DFT results

With DFT-HSE06, we obtain for F at the S position (F_S) in Ge1 S2 Tl1 (space group Pnma) (site 4c at 0.01 0.25 0.92) a (+1/−1) transition level above the valence band of 1.39 eV and a (+1/−1) transition level below the conduction band of 0.72 eV.
With DFT-r2SCAN, we obtain for CaMg3(CO3)4 (space group R32) (at 300 K) a lattice thermal conductivity κL in the a direction of 4.0 W/m-K, a lattice thermal conductivity along the b axis of 4.0 W/m-K and a κ_lat (c axis) of 5.2 W/m-K.
With r2SCAN+rVV10, we obtain for the barium nickel ruthenium silicide Ba₂NiRuSi₂ (space group P-4m2) a main component Vzz of the EFG tensor at Ba of -8.27 ×10²¹ V/m², an asymmetry parameter η of the Ba EFG tensor of 0.12, a Ba quadrupolar coupling constant CQ (absolute value) of 47.2 MHz, a position of the highest-frequency peak in the barium NQR spectrum of 23.7 MHz and a main component Vzz of the EFG tensor at Ni of -0.69 ×10²¹ V/m².
With r2SCAN + SOC, we obtain for the strontium manganese zirconium oxide Sr₂MnZrO₆ (space group Fm-3m) a manganese orbital moment m_orb for S ∥ c of -0.016 Bohr magnetons and an orbital moment per Mn atom (M ∥ a) of -0.016 Bohr magnetons.